Within DFT-r2SCAN, AuBe5-type LuCu5 is found to have a shear modulus G of 42.9 GPa, a modulus of elasticity of 116 GPa, a Poisson's ratio of 0.35, a theoretical density of 9.94 g/cm³, an incompressibility K of 129 GPa and a universal anisotropic index of 0.01. Within DFT-r2SCAN, Y8SiAs4S3 (R-3m) is found to have a shear modulus G of 58.1 GPa, a modulus of elasticity of 142 GPa, a Poisson's ratio of 0.22, a theoretical density of 5.01 g/cm³, an incompressibility K of 83.9 GPa and a universal anisotropic index of 0.47. Cs2HgPdCl6 (I4/mmm) was studied in r²SCAN+rVV10, where its shear modulus G equals 11.6 GPa, its modulus of elasticity equals 29.6 GPa, its Poisson's ratio equals 0.28, its theoretical density equals 4.51 g/cm³, its incompressibility K equals 22.4 GPa and its universal anisotropic index equals 1.1. BaMg4Ag4 (I4/m) was studied in DFT-r2SCAN, where its shear modulus G equals 14.0 GPa, its modulus of elasticity equals 37.9 GPa, its Poisson's ratio equals 0.35, its theoretical density equals 4.91 g/cm³, its incompressibility K equals 42.9 GPa and its universal anisotropic index equals 1.8. Within DFT-r2SCAN, LaPdAl6 (P4/mmm) is found to have a shear modulus G of 52.8 GPa, a modulus of elasticity of 133 GPa, a Poisson's ratio of 0.26, a theoretical density of 4.33 g/cm³, an incompressibility K of 90.2 GPa and a universal anisotropic index of 0.18. Within DFT-r2SCAN, BiCuW2O8 (P-1) is found to have a shear modulus G of 45.3 GPa, a modulus of elasticity of 117 GPa, a Poisson's ratio of 0.29, a theoretical density of 7.98 g/cm³, an incompressibility K of 79.7 GPa and a universal anisotropic index of 1.3. Within DFT-r2SCAN, MnRhZn4 (Immm) is found to have a shear modulus G of 73.5 GPa, a modulus of elasticity of 186 GPa, a Poisson's ratio of 0.27, a theoretical density of 8.45 g/cm³, an incompressibility K of 132 GPa and a universal anisotropic index of 0.23. Within DFT-r2SCAN, CaLaSi4 (I-4m2) is found to have a shear modulus G of 46.7 GPa, a modulus of elasticity of 116 GPa, a Poisson's ratio of 0.24, a theoretical density of 3.77 g/cm³, an incompressibility K of 71.4 GPa and a universal anisotropic index of 0.28. Within DFT-r2SCAN, Y2Fe2C3 (C2/m) is found to have a shear modulus G of 82.5 GPa, a modulus of elasticity of 204 GPa, a Poisson's ratio of 0.23, a theoretical density of 6.23 g/cm³, an incompressibility K of 125 GPa and a universal anisotropic index of 0.33. Zr3Ni6Zn2 (Im-3m) was studied in DFT-r2SCAN, where its shear modulus G equals 74.0 GPa, its modulus of elasticity equals 191 GPa, its Poisson's ratio equals 0.29, its theoretical density equals 8.13 g/cm³, its incompressibility K equals 153 GPa and its universal anisotropic index equals 0.42. PdPt2Cu3 (P4/mmm) was studied in DFT-r2SCAN, where its shear modulus G equals 59.4 GPa, its modulus of elasticity equals 162 GPa, its Poisson's ratio equals 0.36, its theoretical density equals 14.2 g/cm³, its incompressibility K equals 198 GPa and its universal anisotropic index equals 1.8. Within DFT-r2SCAN, HfTiN (C2/m) is found to have a shear modulus G of 91.0 GPa, a modulus of elasticity of 234 GPa, a Poisson's ratio of 0.29, a theoretical density of 9.53 g/cm³, an incompressibility K of 182 GPa and a universal anisotropic index of 3.2. Within DFT-r2SCAN, BaSnF6 (R-3m) is found to have a shear modulus G of 25.0 GPa, a modulus of elasticity of 65.4 GPa, a Poisson's ratio of 0.31, a theoretical density of 5.08 g/cm³, an incompressibility K of 56.6 GPa and a universal anisotropic index of 0.67. Within DFT-r2SCAN, Nb2Se3 (P21/m) is found to have a shear modulus G of 44.2 GPa, a modulus of elasticity of 110 GPa, a Poisson's ratio of 0.24, a theoretical density of 6.80 g/cm³, an incompressibility K of 67.9 GPa and a universal anisotropic index of 0.54. Experiment gives it a density of 7.012 g/cm³ (Mo2S3 type, X-ray density, X-ray diffraction). Within DFT-r2SCAN, Co3Ga (I4/mmm) is found to have a shear modulus G of 59.2 GPa, a modulus of elasticity of 159 GPa, a Poisson's ratio of 0.35, a theoretical density of 8.84 g/cm³, an incompressibility K of 171 GPa and a universal anisotropic index of 6.6. VMnIr2 (P4/mmm) was studied in DFT-r2SCAN, where its shear modulus G equals 134 GPa, its modulus of elasticity equals 340 GPa, its Poisson's ratio equals 0.26, its theoretical density equals 15 g/cm³, its incompressibility K equals 239 GPa and its universal anisotropic index equals 0.66.